Simulation summary

amorphous Ga-Zn mixed oxide with a molar Ga-to-Zn ratio of 1:2, O atom (bonded to 4 Zn; 3.02 Å from the defect) at an O vacancy with one H 3.9 Å away (charge -1; as H on metal; the missing O was bonded to 4 Zn; the metals nearest to the vacant site are Zn at 1.6 Å, Zn at 1.8 Å, Zn at 1.9 Å, Zn at 2.1 Å and Zn at 2.9 Å) by DFT-r2SCAN (remark: such values missed their lab check; a learned potential made the glass; it may ionize in a larger cell; metals trap two of the electrons, and in HSE06 such forms are almost never as stable as charge +1; the sign means little, as η is near 1) → quadrupole coupling C_Q of ¹⁷O -2.44 MHz, field-gradient asymmetry η 0.90
α-cristobalite SiO2(101) surface with 4.9 single silanol groups per nm², band of the symmetric C-H stretch of CH3 bonded to O (3 modes per cell) at the reacting site after the step Hf-O-H* + Ti(OMe)4 → Hf-O-Ti(OMe)3* + MeOH (earlier: HfCl4 binds at O-H and loses Cl as HCl, then H2O replaces the grafted group's Cl with OH, releasing HCl (three times)), A_cell = 1.6 nm² by rev-vdW-DF2 (remark: the product may have lower forms) → mean length of the stretching bonds 1.103 Å
bare monoclinic HfO2(001), O atom (bonded to C, and to Hf of the surface) of intact adsorbed Mo(CO)6, coverage 0.95 per nm² by PBEsol ΔSCF on r2SCAN+rVV10 geometries (remark: its lab check passed, but had no case like this; the surface is metastable, as it has a lower form; a bond of the surface opens) → core-level O 1s binding energy (from the vacuum level of the adsorbate-free surface, calibrated to one measured line) 538.57 eV, core-level O 1s binding-energy shift (relative to the substrate's own line) 2.38 eV
reaction Ir(C2H4)2(acac)* → Ir(C2H4)2* + acac* on Ir(111) precovered with 5.6 NH per nm², 1.61 nm² cell, acac: acetylacetonate by harmonic transition-state theory on optB88-vdW//rev-vdW-DF2 (remark: the same calculation in rev-vdW-DF2 missed its lab check on clean surfaces' barriers; the layer has a lower arrangement that the search missed; the search may have missed a lower arrangement of the layer; may be too fast, as any rise to the separated fragments isn't counted) → log10 of the forward rate constant in s⁻¹ (200 °C) 8.8, log10 of the forward rate constant in s⁻¹ (300 °C) 9.7, log10 of the forward rate constant in s⁻¹ (400 °C) 10.2, log10 of the reaction probability per collision from the gas (300 °C, if the layer doesn't block it) 0.0
monoclinic zirconium dioxide, silicon–lanthanum complex (SiZr–LaZr), charge 0, spin 1/2, about C1 symmetry, nucleus: O with 3 Zr at 2.03 to 2.14 Å, 2.66 Å from the atom with the most spin by r2SCAN on HSE06 geometries (remark: a lower, rearranged state exists; in a test radical the isotropic part was over 25% off the all-electron value) → isotropic ¹⁷O hyperfine coupling a -10.8 MHz, axial ¹⁷O hyperfine coupling b (A∥ = a + 2b) -8.06 MHz
4H-silicon carbide (space group P63mc), ruthenium dopant on a silicon site (RuSi), 4H polytype, q = +1, S = 1/2, hexagonal Si site, near-C1 symmetry by DFT-HSE06 (remark: sensitive to the k-mesh) → net spin on all the C atoms 0.14 electrons, net spin on all the Ru atoms 0.73 electrons, net spin on all the Si atoms 0.13 electrons
alpha-aluminum oxide (space group R-3c), yttrium–hafnium complex (YAl–HfAl), charge +1, atom: Hf with 6 O at 1.99 to 2.09 Å, part of the defect by HSE06 ΔSCF on r2SCAN geometries (remark: such values missed their lab check, which had only other elements; the frozen core may make Hf's shifts 10 to 20% too large) → core-level Hf 4f binding-energy shift (relative to Hf on Al's site at charge +1) -0.19 eV
zircon-type hafnium silicate, copper at an interstitial site (Cu_{i}) by DFT-r2SCAN (remark: this charge state isn't settled) → Bader charge of the Cu atom (defect charge -3) 0.00 e, Bader charge of the Cu atom (defect charge -4) 0.03 e, Bader charge of the Cu atom (defect charge -5) 0.02 e
H loss from SiH3N(CH3)2* to give SiH2N(CH3)2* and H* on the Si-terminated (110) facet of Mo3Si already carrying 5.9 I adatoms per nm², lateral cell area: 1.35 nm² by rev-vdW-DF2 (remark: this method missed its lab check on clean surfaces' barriers; the layer rearranges into a higher form than its reference, and a lower one may exist; getting through the layer probably has a higher barrier) → activation barrier from the adsorbed reactant 0.94 eV, energy of the transition state relative to the gas-phase reactant 0.56 eV
amorphous oxide with a metal composition of In:Ga:Zn = 1:3:6, Zn atom (bonded to 4 O; 2.66 Å from the defect) at an O vacancy holding two H (charge +2; as one H on metal and a hydroxyl; the missing O was bonded to 3 In and 1 Zn; nearest metals In at 2.2 Å, In at 2.4 Å, Zn at 2.5 Å, In at 3.1 Å and In at 3.2 Å) by HSE06 on r2SCAN geometries (remark: such values missed their lab check; a learned potential made the glass) → quadrupole coupling C_Q of ⁶⁷Zn -13.9 MHz
germanium, oxygen–nitrogen complex (O_{i}–N_{Ge}), total spin moment of 1 μB in the 0 charge state and 0 μB in the -1 charge state by DFT-HSE06 → mass-weighted displacement ΔQ between the charge states (0/-1) 3.86 amu^½ Å, largest displacement of an atom between the charge states (0/-1) 0.35 Å
aluminum nitride, scandium–beryllium complex (ScAl–BeAl), charge +1, C1 symmetry, atom: the defect's Be, with 3 N as neighbours by RPBE at r2SCAN's lattice → single-atom (Einstein) wavenumber (stiffest axis, with all other atoms held, 72-site cell, one k-point) 609 cm-1
gallium nitride, vacancy–magnesium complex (VN–MgGa), total spin moment of 1 μB in the +1 charge state and 0 μB in the 0 charge state by DD-r2SCAN (remark: one charge is never the lowest (negative U); from an extrapolated curve; such barriers missed their lab check, and real ones can be far lower) → classical capture barrier from the configuration-coordinate curves (hole capture at charge 0) 0.01 eV
tantalum nitride (space group P-6m2), indium dopant on a nitrogen site (InN) by RPBE on r2SCAN geometries (remark: not checked against measurements; may not be converged with the cell's size) → solution energy (against bulk In and N2) 12.62 eV
gallium arsenide, silicon–gallium complex (SiAs–GaAs), charge +1, spin 1, about Cs symmetry, nucleus: As with 4 Ga at 2.42 to 2.47 Å, 4.03 Å from the atom with the most spin, mean of 2 alike by PBEsol on HSE06 geometries (remark: the ground state is unsure; a mean over unlike nuclei or directions; not a gapped ground state in this method; the sign means little, as η is near 1) → quadrupole coupling eQVzz/h of ⁷⁵As -23.5 MHz
As-doped γ-InSe (space group R3m), 3.12% As on the Se sublattice, 5.3×10²⁰ cm⁻³, bulk layered, fixed cell of the undoped crystal (r2SCAN+rVV10), periodic neutral dopants, lower-half site (along z) with 3 In nearest neighbors, 3m site, SOC excluded by r2SCAN on r2SCAN+rVV10 geometries (remark: not checked against measurements; another form is close in energy, and other methods may prefer it) → dopant scattering potential for holes (rms matrix element times cell volume, between states 0.52 Å⁻¹ apart and 0.36 eV from the band edge) 220 eV Å³